Computed values

trigonal KLiTcBr6 (P-31c) by r²SCAN+rVV10 shifted to the HSE06 gap => long-wavelength limit of the optical refractive index n∞ 1.99, optical dielectric constant 3.96, refractive index at 589 nm 2.12, long-wavelength refractive-index anisotropy 0.032, refractive-index anisotropy at 589 nm 0.054, Abbe no. 8.2
cubic Ba4Bi3ZnO12 (Im-3m) by r2SCAN => imaginary part of the interband dielectric function at 0.5 eV 0.00, imaginary part of the interband dielectric function at 0.75 eV 0.20, imaginary part of the interband dielectric function at 1 eV 0.82, imaginary part of the interband dielectric function at 1.25 eV 0.46, imaginary part of the interband dielectric function at 1.5 eV 0.20, imaginary part of the interband dielectric function at 2 eV 0.87
tetragonal Y2MnAg (P4/mmm) by r2SCAN => lightness (L*) 72, a* coordinate in CIELAB color space 6, CIELAB yellow-blue coordinate b* 8, CIELAB chroma C* 10
monoclinic Ca2YRuO6 (P2_1/c) by r2SCAN => paramagnetic Curie–Weiss temperature -148 K
tetragonal YAgAu (I4mm) by r2SCAN => ρλ along the worst axis 17.0 ×10⁻¹⁶ Ω m²
tetragonal Sr2Au4Ge3Bi (P-4m2) by r2SCAN => volume per atom 23.2 Å³ per atom
orthorhombic Nb12RuAu3 (Pmmm) by r2SCAN => ρλ along the worst axis 18.2 ×10⁻¹⁶ Ω m²
monoclinic Pd2Ag5Au5 (C2/m) by r2SCAN => number of 4d electrons per palladium atom in filled states 9.5, barycentre of the filled part of the Pd 4d band referenced to the Fermi energy -2.11 eV, number of 4d electrons per silver atom in filled states 9.9, barycentre of the filled part of the Ag 4d band referenced to the Fermi energy -4.52 eV, number of 5d electrons per gold atom in filled states 9.8, barycentre of the filled part of the Au 5d band referenced to the Fermi energy -4.23 eV
rhombohedral WPd4 (R-3m) by r2SCAN => imaginary part of the interband dielectric function at 3 eV 14, imaginary part of the interband dielectric function at 5 eV 6.9
Sb3SeS3 (P-1) by HSE06 => computed band gap in the presence of spin-orbit coupling 0.00 eV
SrY2F8 (P4/mmm) by r2SCAN => C11 159 GPa, C12 52.4 GPa, C13 34.3 GPa, C33 107 GPa, C44 30.8 GPa, C66 44.4 GPa
PbBeSi2O6 (C2/c) by r²SCAN shifted to the HSE06 gap => n (λ = 589 nm, E at 9° to a) 1.76, index of refraction along b at a wavelength of 589 nm 1.79, refractive index n for 589 nm light polarised almost normal to the a–b plane 1.85
monoclinic RhPt3Sn4 (P2/m) by r2SCAN => elastic shear modulus 49.4 GPa, Young modulus 133 GPa, Poisson's ratio ν 0.35, ρ 12.1 g/cc, bulk modulus of elasticity 145 GPa, universal anisotropy index A^U 1.7
cubic CaPdCu4 (F-43m) by r2SCAN => number of 4d electrons per palladium atom in filled states 9.6, barycentre of the filled part of the Pd 4d band referenced to the Fermi energy -2.51 eV, number of 3d electrons per copper atom in filled states 9.8, barycentre of the filled part of the Cu 3d band referenced to the Fermi energy -3.02 eV
orthorhombic SrCa2WN4 (Pmn2_1) by r²SCAN shifted to the HSE06 gap => na(589 nm) 2.30, index of refraction along b at a wavelength of 589 nm 2.31, refractive index at 589 nm for light polarized along c 2.28
C6H17NO2P2 (P-1) by r²SCAN+rVV10 shifted to the HSE06 gap => long-wavelength limit of the optical refractive index n∞ 1.63, optical dielectric constant 2.64, refractive index at 589 nm 1.64, long-wavelength refractive-index anisotropy 0.009, refractive-index anisotropy at 589 nm 0.008, Abbe no. 62
Cs2NaCaF6 (Fm-3m) by r2SCAN => PDOS(EF) of calcium 3d orbitals per eV per atom of Ca 0.018, PDOS(EF) of fluorine 2p orbitals per eV per atom of F 2.24
tetragonal Y2Fe3CoSi4 (P-4m2) by r2SCAN => number of 3p electrons per silicon atom in filled states 3.1, barycentre of the filled part of the Si 3p band referenced to the Fermi energy -3.47 eV
CuUCl6 (C2/m) by r²SCAN+rVV10 => in-plane hole effective mass m*h,∥ 1.5 m0, hole density-of-states effective mass 3.6 m0, effective density of states in the valence band at room temperature 1.7e+20 cm^-3, separation of the two highest valence bands in the VBM spin channel 0.48 eV, energy distance to the opposite-spin VBM 0.17 eV
monoclinic AmO2(IO3)2 (P2_1/c) by r²SCAN+rVV10 => effective electron mass in the a direction 1.8 m0, electron effective mass along [010] 26 m0
La2Cu5Ge3 (Ibam) by r2SCAN => lightness (L*) 71, a* coordinate in CIELAB color space 4, CIELAB yellow-blue coordinate b* -1, CIELAB chroma C* 4
LaPt2AlSi (P4/nmm) by r2SCAN => main component Vzz of the EFG tensor at La 7.67 ×10²¹ V/m², quadrupole asymmetry parameter for lanthanum 0.00, unsigned quadrupole coupling constant (QCC) of La 38.2 MHz, highest pure quadrupole resonance frequency of lanthanum 8.19 MHz, main component Vzz of the EFG tensor at Al -0.37 ×10²¹ V/m², quadrupole asymmetry parameter for aluminum 0.00
rhombohedral Tl6PoO6 (R-3) by HSE06 => computed minimum direct band gap 2.16 eV, computed band gap in the presence of spin-orbit coupling 2.05 eV, computed smallest direct gap including spin–orbit coupling (SOC) 2.13 eV
monoclinic LaPt4P6 (C2/c) by r2SCAN => first-neighbor distance r(P–P) 2.20 angstrom, NN Pt–P separation 2.37 angstrom, NN La–Pt separation 2.82 angstrom